DFT results

Ti_i in zinc-blende gallium phosphide (F-43m, cubic) was studied in r2SCAN with HSE06 band edges (remark: a lower state may be missing; less sure for a partly filled d or f shell; a charge may not be stable), where its acceptor ionization energy (0/1−) equals 2.23 eV and its E_c − ε(0/1−) equals 0.03 eV.

free-standing 2H-MoS2 monolayer with an adsorbed Bi atom was studied in r2SCAN+rVV10+SOC (remark: its spin or shape changed in this method; such values missed their lab check), where its ε(1+/0) − E_v equals 0.61 eV, its donor ionization energy (1+/0) equals 1.12 eV and its vacuum-referenced (+1/0) charge transition level equals -5.51 eV.

Within DD-r2SCAN, a F_O-V_Zn pair in B4 zinc oxide (energetically preferred configuration in each charge state) (remark: not checked against measurements) is found to have an ε(1+/0) − E_v of 0.86 eV, a linear pressure coefficient of ε(+1/0) − E_VBM of -22 meV/GPa and a ∂(E_CBM − ε(+1/0))/∂P of 37 meV/GPa.

Within r2SCAN+rVV10+SOC, substitutional selenium on the tungsten sublattice of a suspended 2H-WSe2 monolayer at 2% compressive biaxial strain (remark: such values missed their lab check) is found to have an ε(1+/0) − E_v of -0.13 eV, a donor ionization energy (1+/0) of 1.55 eV, a vacuum-referenced (+1/0) charge transition level of -5.15 eV, an acceptor ionization energy (0/1−) of 0.89 eV, an E_c − ε(0/1−) of 0.53 eV and a vacuum-referenced (0/-1) charge transition level of -4.13 eV.

Within r2SCAN+rVV10, O adsorbed on free-standing monolayer 1T-ZrS2 (remark: the same atoms are lower as another defect; an unsure charge correction; such values missed their lab check) is found to have an ε(2+/1+) − E_v of -0.42 eV, an E_c − ε(2+/1+) of 1.95 eV and a vacuum-referenced (+2/+1) charge transition level of -7.22 eV.

C_Y in Al3YN4 (Cm, monoclinic) (atomically ordered alloy) was studied in G0W0 from r2SCAN + r2SCAN relaxation energies (remark: the host's gap may be too narrow; not converged with the cell's size; not checked against measurements), where its ε(1+/1−) − E_v equals 3.00 eV.

Within HISS, Pt_Si in β-silicon nitride (total spin moment of 0 μB in the 0 charge state and 1 μB in the -1 charge state) (remark: this method missed its lab check) is found to have an acceptor ionization energy (0/1−) of 2.37 eV and an E_c − ε(0/1−) of 4.25 eV.

Within r2SCAN with HSE06 band edges, Ru_i in ferroelectric lithium tantalate (R3c, rhombohedral) (remark: a lower state may be missing; less sure for a partly filled d or f shell; an unsure finite-size correction; the carriers may be the host's own; a charge may not be stable; the host's gap is unsure) is found to have an ε(6+/5+) − E_v of 0.47 eV and an E_c − ε(6+/5+) of 4.97 eV.

Within DD-RSH-CAM, Mg_i in cubic perovskite strontium titanate (remark: a lower state may be missing; this method missed its lab check) is found to have an ε(2+/1+) − E_v of 4.19 eV and an E_c − ε(2+/1+) of 0.08 eV.

A Sn_Ga-V_Ga pair in wurtzite gallium nitride (total spin moment of 3 μB in the +1 charge state and 2 μB in the 0 charge state) was studied in HSE06 hybrid DFT (remark: the spin is unsure), where its ε(1+/0) − E_v equals 0.89 eV and its donor ionization energy (1+/0) equals 2.33 eV.

Sn on Ge's site next to interstitial H in diamond-cubic Ge (Fd-3m) (net spin 1 μB at charge 0 and 0 μB at charge -1) was studied in HSE06 hybrid DFT (remark: one charge is never the lowest (negative U)), where its acceptor ionization energy (0/1−) equals 0.23 eV and its E_c − ε(0/1−) equals 0.56 eV.

P_N in disilicon dinitride oxide (Si2ON2) (Cmc21, orthorhombic) was studied in G0W0 from r2SCAN + r2SCAN relaxation energies (remark: the host's gap may be too narrow; the carriers probably lie mostly on the host's atoms; not converged with the cell's size; not checked against measurements), where its ε(1+/0) − E_v equals 1.12 eV and its ε(0/2−) − E_v equals 6.50 eV.

Within DD-r2SCAN, a C_O-V_O pair in monoclinic hafnium oxide (P21/c, monoclinic) (energetically preferred configuration in each charge state) (remark: its two charges lie on unlike sites or axes; not checked against measurements) is found to have an ε(1−/2−) − E_v of 5.42 eV, a linear pressure coefficient of ε(-1/-2) − E_VBM of 10 meV/GPa and a ∂(E_CBM − ε(-1/-2))/∂P of -3 meV/GPa.

Within HSE06 hybrid DFT, S at the Sn site of monolayer SnS in its puckered, phosphorene-type phase (free-standing) (remark: the same atoms are lower as another defect; such values missed their lab check) is found to have an ε(2+/0) − E_v of 0.25 eV, an E_c − ε(2+/0) of 1.99 eV and a vacuum-referenced (+2/0) charge transition level of -4.96 eV.

Within G0W0 from r2SCAN + r2SCAN relaxation energies, Fe on C's site in C (Fd-3m) (remark: less sure for a partly filled d or f shell; the host's gap may be too narrow; not converged with the cell's size; not checked against measurements) is found to have an ε(1+/0) − E_v of 0.73 eV and an acceptor ionization energy (0/1−) of 4.44 eV.

Within r2SCAN with HSE06 band edges, K_C in 4H-silicon carbide (Wyckoff 2b site, 4-fold coordinated by Si, mean neighbour distance 1.88 Å) (remark: a lower state may be missing; an unsure finite-size correction; a charge may not be stable; the host's gap may be too narrow) is found to have an ε(4+/3+) − E_v of 1.03 eV, an E_c − ε(4+/3+) of 2.11 eV, an ε(3+/2+) − E_v of 1.16 eV and an E_c − ε(3+/2+) of 1.98 eV.

Within r2SCAN with HSE06 band edges, Ta_B in zinc-blende boron phosphide (F-43m, cubic) (remark: spin-orbit coupling matters here, and is left out; less sure for a partly filled d or f shell; a charge may not be stable) is found to have an ε(2+/1+) − E_v of 0.68 eV, an E_c − ε(2+/1+) of 1.28 eV, an ε(1+/0) − E_v of 0.70 eV and a donor ionization energy (1+/0) of 1.26 eV.

Mn on La's site in hexagonal La2O3 (P-3m1) (net spin 2 μB at charge +2 and 3 μB at charge +1) was studied in HISS (remark: one charge is never the lowest (negative U); this method missed its lab check), where its ε(2+/1+) − E_v equals 1.64 eV and its E_c − ε(2+/1+) equals 4.26 eV.

Within r2SCAN+rVV10+SOC, free-standing hexagonal BN monolayer with one N atom replaced by OH (remark: one charge is never the lowest in HSE06 (negative U); such values missed their lab check) is found to have an ε(2+/1+) − E_v of -0.80 eV, a vacuum-referenced (+2/+1) charge transition level of -6.84 eV, an ε(1+/0) − E_v of -0.52 eV and a vacuum-referenced (+1/0) charge transition level of -6.57 eV.

Within r2SCAN with HSE06 band edges, Ag on In's site in bixbyite In2O3 (Ia-3) (on the 24d site with 6 O neighbours at a mean 2.19 Å) (remark: less sure for a partly filled d or f shell; the host's gap may be too narrow) is found to have an ε(1+/0) − E_v of 1.17 eV, a donor ionization energy (1+/0) of 1.43 eV, an acceptor ionization energy (0/1−) of 2.22 eV and an E_c − ε(0/1−) of 0.38 eV.

Within HSE06 hybrid DFT, Sn on Mo's site in free-standing monolayer 2H-MoTe2 (remark: the defect holds the carrier little better than the perfect sheet does; a charge is only barely stable; such values missed their lab check) is found to have an ε(1−/2−) − E_v of 1.54 eV, an E_c − ε(1−/2−) of 0.03 eV and a vacuum-referenced (-1/-2) charge transition level of -3.67 eV.

Mo_i in wurtzite cadmium sulfide (P63mc, hexagonal) was studied in HSE06 hybrid DFT (remark: a lower state may be missing; less sure for a partly filled d or f shell; this method missed its lab check), where its ε(3+/2+) − E_v equals 1.20 eV, its E_c − ε(3+/2+) equals 1.03 eV, its ε(2+/1+) − E_v equals 1.88 eV, its E_c − ε(2+/1+) equals 0.35 eV, its ε(1+/0) − E_v equals 2.20 eV and its donor ionization energy (1+/0) equals 0.03 eV.

Within dielectric-dependent range-separated hybrid r2SCAN, an adsorbed O adatom on a free-standing single puckered layer of GeSe (remark: the same atoms are lower as another defect; one charge is never the lowest in HSE06 (negative U); such values missed their lab check) is found to have an acceptor ionization energy (0/1−) of 1.77 eV, an E_c − ε(0/1−) of 0.89 eV and a vacuum-referenced (0/-1) charge transition level of -3.75 eV.

Within r2SCAN+rVV10, C-for-P substitution in suspended monolayer black phosphorus (remark: such values missed their lab check) is found to have an acceptor ionization energy (0/1−) of 0.76 eV, an E_c − ε(0/1−) of 0.27 eV and a vacuum-referenced (0/-1) charge transition level of -4.43 eV.

A Ga_Si-Pt_Si pair in silicon-I (total spin moment of 0 μB in the +1 charge state and 1 μB in the 0 charge state) was studied in HSE06 hybrid DFT, where its ε(1+/0) − E_v equals 0.43 eV and its donor ionization energy (1+/0) equals 0.71 eV.

Within DD-r2SCAN, N_O in beta-gallium oxide (C2/m, monoclinic) (O site in a shell of 3 Ga, mean radius 1.91 Å, charge states +4 and +3 with net moments of 1 μB and 0 μB respectively) (remark: it has rearranged away from the named sites; the same atoms are lower as another defect; one charge is never the lowest (negative U); the spin is unsure) is found to have an ε(4+/3+) − E_v of 1.86 eV and an E_c − ε(4+/3+) of 3.68 eV.

B_i in α-aluminum fluoride was studied in G0W0 from r2SCAN + r2SCAN relaxation energies (remark: a lower state may be missing; an unsure finite-size correction; the host's gap may be too narrow; not converged with the cell's size; not checked against measurements), where its ε(3+/1+) − E_v equals 7.07 eV.

As_Si in zinc-blende Ge0.5Si0.5 was studied in DD-RSH-CAM (remark: a less sure level; may be too deep; this method missed its lab check), where its ε(1+/0) − E_v equals 1.00 eV and its donor ionization energy (1+/0) equals 0.01 eV.

Within r2SCAN with HSE06 band edges + a polaron self-interaction correction, B-site Cu in c-BAs (remark: less sure for a partly filled d or f shell; may be too deep; this method missed its lab check) is found to have an ε(1−/2−) − E_v of 1.42 eV and an E_c − ε(1−/2−) of 0.41 eV.

Within HSE06 hybrid DFT, Rh_Zn in indium gallium zinc oxide (ZnInGaO4) (R3m, rhombohedral) (remark: less sure for a partly filled d or f shell; the host's gap may be too narrow) is found to have an ε(3+/2+) − E_v of 0.67 eV, an E_c − ε(3+/2+) of 2.36 eV, an ε(2+/1+) − E_v of 1.19 eV, an E_c − ε(2+/1+) of 1.85 eV, an ε(1+/0) − E_v of 2.86 eV and a donor ionization energy (1+/0) of 0.18 eV.

Within r2SCAN+rVV10, silver atom replacing sulfur in a free-standing 2H-WS2 monolayer (remark: such values missed their lab check) is found to have an ε(1+/0) − E_v of 0.75 eV, a donor ionization energy (1+/0) of 1.22 eV, a vacuum-referenced (+1/0) charge transition level of -5.20 eV, an acceptor ionization energy (0/1−) of 1.83 eV, an E_c − ε(0/1−) of 0.14 eV and a vacuum-referenced (0/-1) charge transition level of -4.12 eV.

Within r2SCAN+rVV10, Cl_S defect in a free-standing 1T-PtS2 monolayer (remark: such values missed their lab check) is found to have an ε(1+/0) − E_v of 1.03 eV, a donor ionization energy (1+/0) of 1.04 eV, a vacuum-referenced (+1/0) charge transition level of -5.65 eV, an acceptor ionization energy (0/1−) of 2.06 eV, an E_c − ε(0/1−) of 0.00 eV and a vacuum-referenced (0/-1) charge transition level of -4.62 eV.